Simulation summary

r2SCAN molecular dynamics predicts that one impact of a neutral 50 eV Ar atom on bare Si(100)-p(2×2) surface with asymmetric dimers (incident along the normal, aimed at a point 0.1 Å from the middle of the widest gap between the top atoms, on a line that passes 2.00 Å from Si 1.4 Å below the top and 0.10 Å from Si 2.7 Å below the top, slab at 0 K) (remark: not checked against measurements; the slab is thin for this impact; one trajectory, not a mean) has a kinetic energy of the reflected Ar of 1.21 eV, a share of its energy that the reflected Ar keeps of 2.4 %, a kinetic energy of the Si ejected from the back of 25.72 eV, an exit angle of the Si ejected from the back (from the normal) of 5 degrees, an exit angle of the reflected Ar (from the normal) of 8 degrees and a scattering angle of the reflected Ar (from its incident direction) of 172 degrees.

PBEsol ΔSCF on r2SCAN+rVV10 geometries predicts that an N atom (bonded to 2 C and Sn; accepting an H bond from O) of intact adsorbed Sn(NMe2)4 on a-InGaZnO4 (6.9 OH/nm²) (surface coverage 0.86 nm⁻²) (remark: its lab check passed, but had no case like this; one small patch, and a learned potential made the glass; the surface is metastable, as it has a lower form; at best metastable, as a reacted form is lower) has a core-level N 1s binding energy (from the vacuum level of the adsorbate-free surface, calibrated to one measured line) of 403.57 eV.

rev-vdW-DF2//r2SCAN+rVV10 predicts that O2 on a fluorinated rutile SnO2(110) slab with 4.7 terminal and 4.7 bridging F per square nanometre (molecular adsorption, coverage 0.78 nm⁻²) (remark: not checked against measurements; the gap nearly closes, so it's sensitive to the cell and method; depends on the slab's thickness) has an adsorption energy (negative if bound) of -0.15 eV.

rev-vdW-DF2 predicts that the Ru(0001) slab with a single P-for-Ru substitution at 2.1 Å depth has a height of P above the clean surface's top atoms of -2.08 Å, a displacement of P from the lattice site of 0.02 Å, a distance from P to the nearest Ru of 2.51 Å, a Bader charge of P of -0.16 e and a largest displacement of a host atom of 0.10 Å.

RPBE + dilute-defect thermodynamics predicts that an aluminum interstitial (Al(i)) in Al3Nb (niobium trialuminide) (space group I4/mmm) (Al-Al split interstitial at an Al site, axis close to ⟨001⟩, Al3Ti-type (D0_22) structure) (remark: not checked against measurements) has an effective (Arrhenius) formation energy at 300 °C (stoichiometric crystal) of 3.64 eV, an effective (Arrhenius) formation energy at 300 °C (0.2 at.% excess Al) of 3.10 eV and an effective (Arrhenius) formation energy at 300 °C (0.2 at.% excess Nb) of 4.04 eV.

r2SCAN on HSE06 geometries predicts that the vacancy-phosphorus pair (V(Si)–P(Si)) in 4H-silicon carbide (4H polytype, charge -2, spin 1/2, on the hexagonal site of Si and the quasi-cubic site of Si, about C1 symmetry, nucleus: C with 4 Si at 1.87 to 1.91 Å, 2.93 Å from the atom with the most spin) has a net spin on the atom (in its Voronoi cell) of 0.031 electrons.

rev-vdW-DF2 in Quantum ESPRESSO on VASP's geometries predicts that an R-type (AbA BcB) heterobilayer of WSSe atop WSe2 (S-W-Se with S at the interface) (site order bottom to top, uppercase = anion, coherently strained layers) (remark: not checked against measurements; a Janus layer's step is sensitive to this code's pseudopotentials) has an electrostatic potential step (vacuum above minus below) of 496.8 mV.

PBEsol ΔSCF on r2SCAN geometries predicts that the vacancy-sulfur pair (V(O)–S(O)) in α-quartz silicon dioxide (charge 0, atom: S with 2 Si at 2.09 to 2.10 Å, part of the defect) (remark: such values missed their lab check, which had only other elements) has a core-level S 2p binding-energy shift (relative to S on O's site at charge 0) of -0.14 eV.

r2SCAN+rVV10 predicts that atomic F adsorbed on fluorinated bixbyite In2O3(111), with 3.4 bridging F per nm² (coverage of 0.56 nm⁻²) (remark: a self-trapped state could be lower; the gap nearly closes, so it's sensitive to the cell and method) has a deformation energy of the surface of 1.32 eV, an interaction energy of the deformed adsorbate and surface of -3.61 eV, a nonlocal dispersion term of the adsorption energy of -0.10 eV, a zero-point energy change on adsorption of 0.04 eV and a highest harmonic wavenumber of the adsorbate of 264 cm-1.

rev-vdW-DF2 gives surface-bound AlCl3 on aluminum-terminated Al3Ta(110) (remark: this method missed its lab check) an adsorption energy (negative if bound) of -2.32 eV and a formation energy (against Al(s), HCl(g) and H2(g)) of -5.32 eV.

binary-encounter-Bethe (BEB) theory on Hartree-Fock orbitals with an ωB97M-V threshold predicts that gaseous W(CO)5(PH3) (name: pentacarbonyl(phosphine)tungsten) (remark: not checked against measurements; its ionization threshold is unsure; Hartree-Fock's electronic state may differ from DFT's) has a peak total electron-impact ionization cross section of 22.6 Å² and an electron energy at the peak of the ionization cross section of 82 eV.

rev-vdW-DF2 gives the Rh(111) slab with a single B-for-Rh substitution at 2.2 Å depth (optimized geometry has B off its nominal site) a height of B above the clean surface's top atoms of -1.35 Å, a displacement of B from the lattice site of 1.29 Å, a distance from B to the nearest Rh of 2.01 Å, a Bader charge of B of 0.42 e and a largest displacement of a host atom of 0.11 Å.

PBE0-D3(BJ)//ωB97X-D3(BJ) gives BFI⁻ formation by electron attachment to gas-phase BFI2 with loss of a neutral iodine atom (remark: not checked against measurements) a thermochemical threshold energy at 0 K of 1.63 eV.

optB88-vdW//rev-vdW-DF2 predicts that the reaction SiI3OCH(CH2N(CH3)2)(CH3)* → dmap* + SiI3* on Ni/Si-terminated NiSi(111) (dmap: 1-dimethylamino-2-propoxide) (remark: not checked against measurements) has a reaction energy (each species adsorbed separately) of -1.11 eV.

LAK ΔSCF on r2SCAN geometries predicts that an O atom (bonded to 2 Hf at 2.02 to 2.04 Å and 1 La at 2.45 Å; bonded to the added La; 4.9 Å into the monoclinic HfO2(001) from the electrode's outer plane) at La on Hf's site (2.8 Å into the monoclinic HfO2(001) from the electrode's outer plane) in a stack of Ti3AlC–monoclinic HfO2–Ti3AlC junction with all three layers (001)-oriented (remark: atoms' shifts narrowly missed their lab check; one small model of the interface; the stack's own moments are left out; the oxide's binding energies are probably too high) has a core-level O 1s binding energy (from the Fermi level, calibrated to one measured line) of 531.10 eV.

transition-state theory on ωB97M-V//r2SCAN+rVV10 gives the reaction OH* + Hacac → acac* + H2O (Hacac = acetylacetone (enol)) on a-Al2O3 (7.2 OH/nm²) (in-plane cell area 1.11 nm², pressure of the gas 10 Pa) (remark: r2SCAN+rVV10 missed its lab check on sticking probabilities; one patch of a glass that a learned potential made; other bonds change too; the slab has a lower form) a log10 of the reverse rate constant in s⁻¹ (250 °C) of 9.9.

PBEsol + a wind-force scattering model gives the jump of one host Cu atom into a neighboring Cu vacancy in Cu2Al3 (space group P-3m1) (2.85 Å jump with fractional vector 0.33, 0.67, 0.32) (remark: the same calculation in r2SCAN missed its lab check; another atom leaves its site on the way; the jump passes through an intermediate minimum) an electron-wind coefficient K, the wind's effective charge times the resistivity (negative if pushed along the electron flow) (current along the jump) of -120 μΩ cm.

HSE06 predicts that bromine substituting for oxygen (Br(O)) in monoclinic hafnium dioxide (O site with 3 Hf ligands, mean bond length 2.08 Å, net spin moment 0 μB when the charge is +3 and 1 μB when it is +2) (remark: it has rearranged away from the named sites; a lower electronic state was found; one charge is never the lowest (negative U); such values missed their lab check) has a relaxation energy (charge +3, from the geometry of charge +2) of 2.01 eV, a Huang Rhys factor (charge +3, from the geometry of charge +2) of 72, an effective phonon energy (charge +3, along the +3/+2 configuration coordinate) of 25 meV, a relaxation energy (charge +2, from the geometry of charge +3) of 2.95 eV, a Huang Rhys factor (charge +2, from the geometry of charge +3) of 130 and an effective phonon energy (charge +2, along the +3/+2 configuration coordinate) of 21 meV.

PBEsol gives the Si impurity on the (100) surface of Cu (copper) (space group Fm-3m) (substitutional Si on a mid-terrace top-layer Cu site of unreconstructed vicinal (9 -1 1), 11.4 Å wide terraces, one Si every 7.6 Å along the [011] step direction) a height above the unrelaxed terrace of -0.06 Å and a shortest Si-Cu distance of 2.42 Å.

transition-state theory on optB88-vdW//r2SCAN+rVV10 predicts that the reaction H2 → H* + H* on clean W(110) (in-plane cell area 1.13 nm², pressure of the gas 10 Pa) (remark: r2SCAN+rVV10 missed its lab check on barriers; assumes that the H is carried off; the adsorbed molecule has a nearly broken bond) has a log10 of the net rate per site in s⁻¹, ignoring competing reactions (150 °C) of 5.2, a log10 of the net rate per site in s⁻¹, ignoring competing reactions (250 °C) of 5.2, a log10 of the net rate per site in s⁻¹, ignoring competing reactions (350 °C) of 5.1 and a log10 of the net rate per site in s⁻¹, ignoring competing reactions (450 °C) of 5.0.

PBEsol predicts that Ir (fcc) sigma-3 (112)[1-10] symmetric tilt grain boundary containing P (1 solute atom per 0.72 nm²) (remark: the same calculation in r2SCAN missed its lab check) has a segregation energy from a substitutional site in bulk Ir (negative if bound) (most stable site) of -1.23 eV.

LAK on r2SCAN geometries predicts that an O atom (bonded to 3 In and 1 Ga; 3.16 Å from the defect) at interstitial H (charge -1; as H on metal; nearest metals Ga at 1.6 Å, In at 2.2 Å, Zn at 2.5 Å, In at 3.4 Å and Ga at 3.5 Å) in a-In–Ga–Zn–O with cation ratio In:Ga:Zn = 1:1:4 (remark: such values missed their lab check; a learned potential made the glass; usually not the lowest form at this charge; includes a lasting rearrangement of the glass) has a quadrupole coupling C_Q of ¹⁷O of 2.04 MHz.

scalar-relativistic PBE0 predicts that an isolated neutral Cl–Ti atom pair (energies in the center-of-mass system, collision at zero impact parameter, lowest state found) (remark: not checked against measurements) has a distance of closest approach (at 1000 eV) of 0.4657 Å and a distance of closest approach (at 3000 eV) of 0.3045 Å.

RPBE on r2SCAN+rVV10 geometries predicts that a shorted metal-ferroelectric-metal structure of Pca2_1 Hf0.5Zr0.5O2(001) with W(110) as top and bottom electrodes (thickness: 8 cation planes, alloy: ordered, electrodes: bcc W strained to the film, model: abrupt, single-domain, P reference: cubic fluorite, top interface: 100% La on the outermost cation sites and 1/2 O removed per site, P direction: bottom to top) (remark: not checked against measurements) has a shift of the top interface's electron barrier from the stoichiometric interface's of -0.29 eV.

rev-vdW-DF2 predicts that Si-terminated CoSi2(111) with an adlayer of SiF (periodic surface cell of 1.12 square nanometres) (remark: the surface itself rearranges; at best metastable in rev-vdW-DF2) has a work function (13.5 per nm²) of 6.60 eV and a mean Bader charge per adsorbate (13.5 per nm²) of 0.08 e.

ωB97M-V//ωB97X-D3(BJ) gives the gas-phase dissociation AlMe2(NCO)⁻ → AlMe2 + NCO⁻ (remark: not checked against measurements) a dissociation energy at 0 K of 2.31 eV.

r²SCAN gives an O atom (bonded to 1 In and 3 Zn; 3.22 Å from the defect) at an O vacancy (charge 0; the missing O was bonded to 1 In and 3 Zn; nearest metals Zn at 1.5 Å, Zn at 1.7 Å, Zn at 1.7 Å, Zn at 2.7 Å and In at 3.0 Å) in amorphous In-Zn-O with In:Zn = 1:1 (remark: such values missed their lab check; a learned potential made the glass; it may ionize in a larger cell; includes a lasting rearrangement of the glass) a quadrupole coupling C_Q of ¹⁷O of -1.61 MHz and a field-gradient asymmetry η of 0.23.

transition-state theory on rev-vdW-DF2//r2SCAN+rVV10 predicts that the reaction Ru(tmm)(CO)3 → C7H5O3Ru* + H* (by C-H scission; Ru(tmm)(CO)3 = tricarbonyl(trimethylenemethane)ruthenium) at a full inhibitor layer of bis(dimethylamino)dimethylsilane (bound by SiMe2(NMe2)2 → SiC6H17N2* + ½ H2; 2.0 per nm²) on clean Mo(110) (in-plane cell area 1.54 nm², pressure of the gas 10 Pa) (remark: not checked against measurements; an unconfirmed saddle; assumes that the H is carried off; the inhibitors move aside, over an unknown barrier; with estimated vibrations) has a log10 of the net rate per site in s⁻¹, ignoring competing reactions (150 °C) of 3.5, a log10 of the net rate per site in s⁻¹, ignoring competing reactions (250 °C) of 2.3 and a log10 of the net rate per site in s⁻¹, ignoring competing reactions (350 °C) of 1.5.

r2SCAN+rVV10 gives Y-substituted anatase TiO2 with 4 Y on the Ti sublattice and 2 vacancies on the O sublattice per 8 f.u. (minimum-energy configuration among those examined, no residual stress, sp. gr. C2/c) (remark: not checked against measurements; the anatase cell is probably only metastable; the anatase cell is partly reconstructed) a shortest lattice constant of 3.663 Å, a middle lattice constant of 3.988 Å, a longest lattice constant of 10.921 Å, a volume per formula unit of 39.79 Å³ and a largest displacement from an ideal site of 1.63 Å.

B3LYP-D4/C-PCM gives the second transition state in the aqueous cleavage of the Si-N bond of SiH-NH at a corner of the cage Si4(NH)6, whose other corners bear H (a cluster model of silicon nitride) by HF2⁻ (3 further explicit waters, etchant at 1 mol/L, associative path; at this point: Si-N breaks) a Si-N distance (bond to the leaving group) of 2.469 Å and a magnitude of the imaginary frequency of 98 cm-1.

r2SCAN on rescaled RPBE geometries predicts that a hydrogen interstitial defect (H(i)) in Fe (iron) (space group Im-3m) (FM, at 1 bar H2, compound formation neglected) (remark: this functional tends to overestimate metals' moments) has a log10 of the solubility in H atoms per host atom (100 °C) of -4.1, a log10 of the solubility in H atoms per host atom (400 °C) of -3.5 and a log10 of the solubility in H atoms per host atom (800 °C) of -3.3.

DD-r2SCAN predicts that germanium substituting for silicon (Ge(Si)) in β-silicon nitride (total magnetic moment 0 μB for q = 0 and 1 μB for q = -1) (remark: one charge is never the lowest (negative U)) has a transition level above valence band (0/-1) of 6.27 eV and a transition level below conduction band (0/-1) of 0.68 eV.